DFT results

* Rb$_3$SiS$_3$ [C2/m]: r2SCAN+rVV10 shifted to the HSE06 gap refractive index n for 589 nm light polarised at 45° to the c axis 1.96, real part of the refractive index at 589 nm with the electric field 20° off the a axis 1.99, refractive index n$_b$ at 589 nm 2.00
* RaAu$_2$O$_4$ [I4$_1$/a]: r2SCAN shifted to the HSE06 gap RI at 589 nm (polarization ⊥ c) 2.34, n (E ∥ c, λ = 589 nm) 2.61
* C$_{14}$H$_{24}$N$_2$O$_{16}$S$_2$ [P$\bar{1}$]: r2SCAN+rVV10 shifted to the HSE06 gap real part of the refractive index at 589 nm with the electric field 15° off the a axis 1.54, refractive index at 589 nm in a direction 18° from the b axis 1.79, refractive index n for 589 nm light polarised at 30° to the c axis 1.87
* CdCr$_2$(P$_2$O$_7$)$_2$ [P$\bar{1}$]: r2SCAN+U shifted to the HSE06 gap real part of the refractive index at 589 nm with the electric field 41° off the a axis 1.75, refractive index at 589 nm in a direction 35° from the b axis 1.76, refractive index n for 589 nm light polarised at 44° to the c axis 1.78
* CsRb$_3$Zn$_2$Pb$_2$ [Pm]: r2SCAN shifted to the HSE06 gap refractive index n$_b$ at 589 nm 4.02, real part of the refractive index at 589 nm with the electric field 28° off the a axis 2.66, refractive index n for 589 nm light polarised at 47° to the c axis 5.00
* Ba$_2$HgO$_3$ [R$\bar{3}$m]: r2SCAN shifted to the HSE06 gap RI at 589 nm (polarization ⊥ c) 1.90, n (E ∥ c, λ = 589 nm) 2.14
* TiNbO$_4$(OH) [Pnma]: r2SCAN+rVV10 shifted to the HSE06 gap RI at 589 nm (along a) 2.07, refractive index n$_b$ at 589 nm 2.02, n (E ∥ c, λ = 589 nm) 2.11
* Li2Ga3SbO8 [R-3m]: r2SCAN shifted to the HSE06 gap RI at 589 nm (polarization ⊥ c) 1.83, n (E ∥ c, λ = 589 nm) 1.86
* GdLuCu$_2$O$_2$S$_2$ [P4mm]: r2SCAN shifted to the HSE06 gap RI at 589 nm (polarization ⊥ c) 2.72, n (E ∥ c, λ = 589 nm) 2.58
* Sr6BiSb2P [P21/c]: r2SCAN+rVV10 shifted to the HSE06 gap real part of the refractive index at 589 nm with the electric field 8° off the a axis 3.43, refractive index n$_b$ at 589 nm 3.60, refractive index approximately perpendicular to (001) at a wavelength of 589 nm 3.79
* C$_{11}$H$_{15}$N$_3$O$_6$ [P$\bar{1}$]: r2SCAN+rVV10 shifted to the HSE06 gap refractive index at 589 nm in a direction 41° from the b axis 1.56, refractive index n for 589 nm light polarised at 28° to the c axis 1.84, real part of the refractive index at 589 nm with the electric field 25° off the a axis 2.00
* Ho2Au5F21 [P-1]: r2SCAN shifted to the HSE06 gap refractive index at 589 nm in a direction 41° from the b axis 1.64, refractive index at 589 nm in a direction 51° from the b axis 1.72, real part of the refractive index at 589 nm with the electric field 37° off the a axis 1.72
* Rb$_2$SiAs$_2$ [Ibam]: r2SCAN+rVV10 shifted to the HSE06 gap RI at 589 nm (along a) 2.54, refractive index n$_b$ at 589 nm 2.65, n (E ∥ c, λ = 589 nm) 3.10
* Co$_2$P$_5$O$_{16}$ [P2/c]: r2SCAN+U shifted to the HSE06 gap refractive index n for 589 nm light polarised at 24° to the c axis 0.57, refractive index n$_b$ at 589 nm 1.51, real part of the refractive index at 589 nm with the electric field 25° off the a axis 1.81
* Ca$_3$Ce$_2$NpN$_6$ [C2/m]: r2SCAN shifted to the HSE06 gap refractive index n$_b$ at 589 nm 2.61, refractive index approximately perpendicular to (001) at a wavelength of 589 nm 2.43, real part of the refractive index at 589 nm with the electric field 4° off the a axis 2.65
* KNa$_2$NpO$_5$ [Immm]: r2SCAN shifted to the HSE06 gap + spin-orbit coupling RI at 589 nm (along a) 1.90, refractive index n$_b$ at 589 nm 1.92, n (E ∥ c, λ = 589 nm) 1.93
* Rb$_2$CoAgH$_6$ [P$\bar{3}$m1]: r2SCAN shifted to the HSE06 gap RI at 589 nm (polarization ⊥ c) 1.81, n (E ∥ c, λ = 589 nm) 2.16
* C$_{10}$H$_{11}$BrN$_3$O$_3$Re [P$\bar{1}$]: r2SCAN+rVV10 shifted to the HSE06 gap real part of the refractive index at 589 nm with the electric field 19° off the a axis 1.85, refractive index at 589 nm in a direction 57° from the b axis 1.90, refractive index n for 589 nm light polarised at 32° to the c axis 1.99
* K$_3$NdSm$_2$O$_6$ [C2/m]: r2SCAN shifted to the HSE06 gap RI (λ = 589 nm, ⊥ ab plane) 1.80, RI at 589 nm (along a) 1.89, refractive index n$_b$ at 589 nm 1.89
* Ti$_2$I$_5$Br [Amm2, no. 38]: r2SCAN+U+rVV10 shifted to the HSE06 gap RI at 589 nm (along a) 2.71, refractive index n$_b$ at 589 nm 2.47, n (E ∥ c, λ = 589 nm) 2.42
* Y2MnO2Se2 [C2/m]: r2SCAN shifted to the HSE06 gap n (λ = 589 nm, E nearly ⊥ bc) 2.42, refractive index n$_b$ at 589 nm 2.65, refractive index n for 589 nm light polarised at 4° to the c axis 2.68
* PbZrO$_4$ [I4$_1$/a]: r2SCAN shifted to the HSE06 gap RI at 589 nm (polarization ⊥ c) 2.51, n (E ∥ c, λ = 589 nm) 2.31
* CaPt$_4$P$_6$ [C2/c]: r2SCAN shifted to the HSE06 gap refractive index approximately perpendicular to (001) at a wavelength of 589 nm 4.49, real part of the refractive index at 589 nm with the electric field 6° off the a axis 4.49, refractive index n$_b$ at 589 nm 4.62
* LaGdV$_2$O$_8$ [I$\bar{4}$m2]: r2SCAN shifted to the HSE06 gap RI at 589 nm (polarization ⊥ c) 2.02, n (E ∥ c, λ = 589 nm) 2.19
* Ca$_3$Cd$_2$O$_5$ [C2/m]: r2SCAN shifted to the HSE06 gap n (λ = 589 nm, E nearly ⊥ bc) 2.03, refractive index n for 589 nm light polarised at 10° to the c axis 2.04, refractive index n$_b$ at 589 nm 2.04
* Rb$_3$H$_6$TeO$_6$Cl$_3$ [R$\bar{3}$c]: r2SCAN shifted to the HSE06 gap RI at 589 nm (polarization ⊥ c) 1.60, n (E ∥ c, λ = 589 nm) 1.58
* FeInNpO$_6$ [P4$_2$nm]: r2SCAN+U shifted to the HSE06 gap RI at 589 nm (polarization ⊥ c) 2.36, n (E ∥ c, λ = 589 nm) 2.48
* CuNi(SO4)2 [P21/c]: r2SCAN+U shifted to the HSE06 gap n(589 nm) for E ⊥ bc 1.71, refractive index n$_b$ at 589 nm 1.75, n (E ∥ c, λ = 589 nm) 1.81
* Ca$_2$LaGeS$_4$Cl$_3$ [Cmc2$_1$]: r2SCAN shifted to the HSE06 gap RI at 589 nm (along a) 2.20, refractive index n$_b$ at 589 nm 2.22, n (E ∥ c, λ = 589 nm) 2.25
* Na₂BaPtH₈ [P3̄m1, trigonal]: r2SCAN shifted to the HSE06 gap RI at 589 nm (polarization ⊥ c) 1.93, n (E ∥ c, λ = 589 nm) 1.92
* BaAsH [P2$_1$/m]: r2SCAN+rVV10 shifted to the HSE06 gap refractive index n for 589 nm light polarised at 38° to the c axis 2.81, real part of the refractive index at 589 nm with the electric field 31° off the a axis 2.88, refractive index n$_b$ at 589 nm 2.90
* PtHBr [Ama2]: r2SCAN shifted to the HSE06 gap + spin-orbit coupling RI at 589 nm (along a) 3.63, refractive index n$_b$ at 589 nm 3.04, n (E ∥ c, λ = 589 nm) 2.42